Simulation summary

Ru on Al's site in α-Al2O3 (space group R-3c) (net spin 0 μB at charge -1 and 1 μB at charge -2) was studied in HSE06 (remark: one charge is never the lowest (negative U); such values missed their lab check), where its relaxation energy (charge -1, from the geometry of charge -2) equals 1.71 eV, its Huang Rhys factor (charge -1, from the geometry of charge -2) equals 24, its effective phonon energy (charge -1, along the -1/-2 configuration coordinate) equals 65 meV, its effective phonon energy (charge -2, along the -1/-2 configuration coordinate) equals 58 meV and its emission width at 0 K (hole capture at charge -2) equals 0.81 eV.
Within r2SCAN, As on Si's site next to interstitial C in diamond cubic Si (space group Fd-3m) (net spin 1 μB at charge 0 and 0 μB at charge -1) (remark: it has rearranged away from the named sites; such values missed their lab check) is found to have a relaxation energy (charge 0, from the geometry of charge -1) of 0.08 eV, a Huang Rhys factor (charge 0, from the geometry of charge -1) of 2.5, an effective phonon energy (charge 0, along the 0/-1 configuration coordinate) of 31 meV, a relaxation energy (charge -1, from the geometry of charge 0) of 0.08 eV, a Huang Rhys factor (charge -1, from the geometry of charge 0) of 2.4 and an effective phonon energy (charge -1, along the 0/-1 configuration coordinate) of 31 meV.
A silicon–oxygen divacancy (V_Si–V_O) in quartz (SiO₂) (space group P3₂21) (μ_tot(q = -1) = 1 μB, μ_tot(q = -2) = 0 μB) was studied in HSE06 (remark: it has rearranged away from the named sites; such values missed their lab check), where its relaxation energy (charge -1, from the geometry of charge -2) equals 1.34 eV, its Huang Rhys factor (charge -1, from the geometry of charge -2) equals 30, its effective phonon energy (charge -1, along the -1/-2 configuration coordinate) equals 36 meV, its relaxation energy (charge -2, from the geometry of charge -1) equals 1.42 eV, its Huang Rhys factor (charge -2, from the geometry of charge -1) equals 31 and its effective phonon energy (charge -2, along the -1/-2 configuration coordinate) equals 38 meV.
Si on N's site next to a vacancy of N in beta-Si3N4 (space group P63/m) (on the N site with 3 Si neighbours at a mean 1.73 Å and the N site with 3 Si neighbours at a mean 1.74 Å, net spin 0 μB at charge 0 and 1 μB at charge -1, in a metastable form at charge -1) was studied in r2SCAN (remark: one charge is never the lowest (negative U); such values missed their lab check), where its relaxation energy (charge 0, from the geometry of charge -1) equals 0.73 eV, its Huang Rhys factor (charge 0, from the geometry of charge -1) equals 15, its effective phonon energy (charge 0, along the 0/-1 configuration coordinate) equals 40 meV, its relaxation energy (charge -1, from the geometry of charge 0) equals 0.73 eV, its Huang Rhys factor (charge -1, from the geometry of charge 0) equals 15 and its effective phonon energy (charge -1, along the 0/-1 configuration coordinate) equals 40 meV.
Within DD-r2SCAN, a K atom occupying a Ga lattice site (K_Ga) in Ga1 N1 (μ_tot(q = +2) = 0 μB, μ_tot(q = +1) = 1 μB) (remark: the spin is unsure; may be a broken-symmetry spin state; such values missed their lab check) is found to have a relaxation energy (charge +2, from the geometry of charge +1) of 0.68 eV, a Huang Rhys factor (charge +2, from the geometry of charge +1) of 20, an effective phonon energy (charge +2, along the +2/+1 configuration coordinate) of 29 meV, a relaxation energy (charge +1, from the geometry of charge +2) of 0.67 eV, a Huang Rhys factor (charge +1, from the geometry of charge +2) of 19 and an effective phonon energy (charge +1, along the +2/+1 configuration coordinate) of 30 meV.
Within HSE06, an Ir atom occupying a Hf lattice site (Ir_Hf) in baddeleyite-type HfO₂ (μ_tot(q = -2) = 1 μB, μ_tot(q = -3) = 0 μB) (remark: one charge is never the lowest (negative U); such values missed their lab check) is found to have a relaxation energy (charge -2, from the geometry of charge -3) of 0.91 eV, a Huang Rhys factor (charge -2, from the geometry of charge -3) of 31, an effective phonon energy (charge -2, along the -2/-3 configuration coordinate) of 23 meV, a relaxation energy (charge -3, from the geometry of charge -2) of 1.03 eV, a Huang Rhys factor (charge -3, from the geometry of charge -2) of 31 and an effective phonon energy (charge -3, along the -2/-3 configuration coordinate) of 27 meV.
Within r2SCAN, a Ga monovacancy (V_Ga) in Ga1 In1 O4 Zn1 (space group P2/m) (ordered-cation model, N↑ − N↓ equivalent to 0 μB at q = -1 and 1 μB at q = -2, q = -1 not in its lowest-energy configuration but a metastable one) (remark: one charge is never the lowest (negative U); the same atoms are lower as another defect; a lower electronic state was found; less sure for a partly filled level; such values missed their lab check) is found to have a relaxation energy (charge -1, from the geometry of charge -2) of 0.31 eV, a Huang Rhys factor (charge -1, from the geometry of charge -2) of 5.6, an effective phonon energy (charge -1, along the -1/-2 configuration coordinate) of 25 meV, a relaxation energy (charge -2, from the geometry of charge -1) of 0.32 eV, a Huang Rhys factor (charge -2, from the geometry of charge -1) of 5.9 and an effective phonon energy (charge -2, along the -1/-2 configuration coordinate) of 28 meV.
Within DD-r2SCAN, an interstitial Pt atom (Ptᵢ) in 4H-SiC (space group P6₃mc) (μ_tot(q = +2) = 0 μB, μ_tot(q = +1) = 1 μB) (remark: such values missed their lab check) is found to have a relaxation energy (charge +2, from the geometry of charge +1) of 0.66 eV, a Huang Rhys factor (charge +2, from the geometry of charge +1) of 23, an effective phonon energy (charge +2, along the +2/+1 configuration coordinate) of 26 meV, a relaxation energy (charge +1, from the geometry of charge +2) of 0.48 eV, a Huang Rhys factor (charge +1, from the geometry of charge +2) of 18 and an effective phonon energy (charge +1, along the +2/+1 configuration coordinate) of 22 meV.